Computed values

Within r²SCAN with HSE06 band edges, an aluminum-on-zirconium substitution in O₈SiZr₃ in I4̄2m, tetragonal (4d site at (0, 0.5, 0.25)) is found to have a number of unpaired electrons per defect of charge +1 of 0.00, a number of unpaired electrons per defect of charge 0 of 1 and a number of unpaired electrons per defect of charge -1 of 0.00.
An aluminum-on-tin substitution in inverse spinel zinc orthostannate in Imma, orthorhombic was studied in r²SCAN with HSE06 band edges (remark: further charges may be stable), where its number of unpaired electrons per defect of charge 0 equals 1 and its number of unpaired electrons per defect of charge -1 equals 0.00.
Within r²SCAN with HSE06 band edges, a lanthanum-on-strontium substitution in strontium cyanate (SrC₂O₂N₂) in R3c, rhombohedral (remark: further charges may be stable) is found to have a number of unpaired electrons per defect of charge +1 of 0.00 and a number of unpaired electrons per defect of charge 0 of 1.
A missing carbon atom in scandium carbide (Sc₄C₃) in I4̄3d, cubic was studied in r²SCAN with HSE06 band edges (remark: further charges may be stable), where its number of unpaired electrons per defect of charge +2 equals 0.00, its number of unpaired electrons per defect of charge +1 equals 1 and its number of unpaired electrons per defect of charge 0 equals 0.00.